First-principles data

| Compound | Space group | Case | measured | Method | Result |
|---|---|---|---|---|---|
| CaLaP3S12SiSn2 | P1 | - | - | SCAN | formation enthalpy -0.94 eV/atom |
| BiCrMoO6 | Pna2_1 | - | - | r2SCAN+U | max. atomic moment 2.36 μ_B; magnetisation μ0M 0.00 T; energy of the lowest non-ferromagnetic order relative to the ferromagnetic state -4 meV per magnetic atom |
| BOF (boron fluoride oxide) | Pca2_1 | gap: G0W0, wavelength: 308, thickness: 500 | - | r2SCAN with independent particles and G0W0's gap, at 308 nm | refractive index at 308 nm (for photon energies below the direct gap) 1.44; Δn at 308 nm (for hν < direct Eg) 0.013 |
| K4Pd | Cmcm | - | - | r2SCAN+rVV10 | mass per unit volume 1.57 g/cm3; decomposition energy (negative if stable) 66 meV per atom; cohesive energy (E_coh) 1.57 eV/atom; electronic DOS g(EF) 0.52 per eV per atom |
| Ba2FHfO4Rb | I4/mcm | - | - | r²SCAN | net magnetic moment μ 0.00 μ_B/atom |
| CoCsHoSe3 | Cmcm | - | - | r2SCAN+rVV10 | mass per unit volume 5.66 g/cm3; decomposition energy (negative if stable) -16 meV per atom |
| Y3O3N | R-3m | - | - | HSE | theoretical Eg^dir 3.34 eV; mass per unit volume 4.99 g/cm3; decomposition energy (negative if stable) 134 meV per atom |
| Rb5PdO2Te | P4/mmm | (100) surface | - | r2SCAN+rVV10 | surface formation energy 0.32 J/m^2 |
| Be9N2O6(10-10) surface | P6_3/mmc | - | - | r²SCAN | ionisation energy 5.15 eV |
| NF3 (trifluoramine) | I-43d | (3 3 2)-oriented surface | - | r2SCAN+rVV10 | surface formation energy 0.07 J/m^2 |
| In2N7P3 | P-42_1m | temperature: 300, mass of: In, mass: 31.0 | - | Boltzmann equation in r2SCAN, with In's mass set to 31 | wave-like tunneling fraction of the lattice thermal conductivity at room temperature from the Boltzmann transport equation in r2SCAN with the mass of one element altered 26.99 %; four-phonon scattering fraction for heat-carrying modes at room temperature from the Boltzmann transport equation with r2SCAN and an altered atomic mass for one element 19.2 %; phonon mean free path at 50% cumulative lattice thermal conductivity at room temperature (BTE, r2SCAN, one element's mass changed) 7.1 nm; κL along a at room temperature (BTE, r2SCAN, one element's mass modified) 3.90 W m-1 K-1; b-axis lattice thermal conductivity at room temperature (BTE, r2SCAN) with the atomic mass of one element changed 3.90 W m-1 K-1; r²SCAN Boltzmann transport lattice thermal conductivity κ_lat along c at room temperature with an artificial mass for one element 3.01 W m-1 K-1 |
| SbOF (antimony(III) oxide fluoride) | P2_1/c | - | - | r2SCAN+D4 | B0 29 GPa |
| AlCe | Pm-3m | - | AlCe (rhombic, Cmcm): density = 5.411 g/cm³ (X-ray density) | r²SCAN | mass per unit volume 5.42 g/cm3; decomposition energy (negative if stable) 63 meV per atom; cohesive energy (E_coh) 4.13 eV/atom; electronic DOS g(EF) 0.23 per eV per atom |
| Be2CoCuO4 | I-4 | - | - | r2SCAN+U | max. atomic moment 2.46 μ_B; magnetisation μ0M 0.00 T; energy of the lowest non-ferromagnetic order relative to the ferromagnetic state -5 meV per magnetic atom |
| La2MoO6 | I4_1/acd | - | - | r²SCAN | shear modulus μ 48 GPa; elastic modulus 125 GPa |
| O7Tl2V3 | P31c | - | - | r2SCAN+U | mass per unit volume 5.75 g/cm3; decomposition energy (negative if stable) 28 meV per atom |